Computed values

At the r2SCAN meta-GGA level, GeSiO4 (Cmmm) (at 8 GPa) shows a longest distance from Ge to its first shell of neighbours of 1.891 Å and a change in volume of -2.669 %.

According to r2SCAN meta-GGA, CrB-type YGe (uniaxially strained by -3.6% along [100]) has a longest distance from Ge to its first shell of neighbours of 3.176 Å and a mean transverse strain of 1.225 %.

At the HSE06 hybrid DFT level, Ge1 Na2 Pb1 Se4 (#8) (+0.75% biaxial strain parallel to (010)) shows a longest distance from Ge to its first shell of neighbours of 2.402 Å.

At the r2SCAN meta-GGA level, Ge1 Si5 (#44) (uniaxially strained by -2.25% along [010]) shows a longest distance from Ge to its first shell of neighbours of 2.389 Å and a mean transverse strain of 0.442 %.

According to r2SCAN meta-GGA, ordered Pt₃Si₀.₅Ge₁.₅ (#12) (uniaxially strained by +0.8% along [100]) has a longest distance from Ge to its first shell of neighbours of 2.619 Å and a mean transverse strain of -0.310 %.

At the r2SCAN meta-GGA level, ordered WSi₀.₇₅Ge₁.₂₅ (#44) (pressurized to 15 GPa) shows a longest distance from Ge to its first shell of neighbours of 2.684 Å and a change in volume of -6.157 %.

According to r2SCAN meta-GGA, Ge3 Pb1 Si1 (#44) (uniaxially strained by +3% along [010]) has a longest distance from Ge to its first shell of neighbours of 2.690 Å and a mean transverse strain of -0.753 %.

At the r2SCAN meta-GGA level, BaCu2GeSe4 (I222) (+1.5% biaxial strain in the (001) plane) shows a longest distance from Ge to its first shell of neighbours of 2.388 Å and a strain normal to the (001) plane of -1.184 %.

According to r2SCAN+rVV10, ordered Sn₀.₂₅Ge₀.₇₅O (#1) has a longest distance from Ge to its first shell of neighbours of 1.952 Å.

At the r2SCAN meta-GGA level, ordered Sn₀.₈₇₅Ge₀.₁₂₅ (#8) (pressurized to 6 GPa) shows a longest distance from Ge to its first shell of neighbours of 2.626 Å and a change in volume of -9.905 %.

According to r2SCAN meta-GGA, Al2 Ba2 Ge1 Si1 Zn4 (#38) (uniaxially strained by -0.75% along [001]) has a longest distance from Ge to its first shell of neighbours of 2.693 Å and a mean transverse strain of 0.262 %.

According to r2SCAN meta-GGA, orthorhombic ZnGeN2 (Pna21) (+2.25% biaxial strain in the (001) plane) has a longest distance from Ge to its first shell of neighbours of 1.888 Å and a strain normal to the (001) plane of -1.086 %.